## gaseous TeMe(OtBu), name: (tert-butoxo)(methyl)tellurium
ωB97M-V without VV10//ωB97X-D3(BJ) results
remark: not checked against measurements
mean static electronic polarisability: 16.2 Å^3

## gaseous Sb(SiMe3)Cl2, name: dichloro(trimethylsilyl)antimony
ωB97M-V without VV10//ωB97X-D3(BJ) results
remark: not checked against measurements
mean static electronic polarisability: 20.2 Å^3

## gaseous W(PF3)4, name: tetrakis(trifluorophosphine)tungsten
ωB97M-V without VV10//ωB97X-D3(BJ) results
remark: not checked against measurements
mean static electronic polarisability: 21.0 Å^3

## gaseous Sc(NH2)(OEt)2, name: amidodiethoxoscandium
ωB97M-V without VV10//ωB97X-D3(BJ) results
remark: not checked against measurements
mean static electronic polarisability: 15.8 Å^3

## gaseous Mg(OH)(hfac), name: (hexafluoroacetylacetonato)(hydroxo)magnesium
ωB97M-V without VV10//ωB97X-D3(BJ) results
remark: not checked against measurements
mean static electronic polarisability: 14.3 Å^3

## gaseous CrO2(NMe2)2, name: bis(dimethylamido)dioxochromium
ωB97M-V without VV10//ωB97X-D3(BJ) results
remark: not checked against measurements
mean static electronic polarisability: 17.4 Å^3

## gaseous Ru(CO)(tBu-dad), name: carbonyl(1,4-di-tert-butyl-1,4-diazabutadiene)ruthenium
ωB97M-V without VV10//ωB97X-D3(BJ) results
remark: not checked against measurements; a ground state's spin is unsure
mean static electronic polarisability: 29.3 Å^3

## gaseous Ru(NH2)(hfac)(CO)2, name: amidodicarbonyl(hexafluoroacetylacetonato)ruthenium
ωB97M-V without VV10//ωB97X-D3(BJ) results
remark: not checked against measurements
mean static electronic polarisability: 22.5 Å^3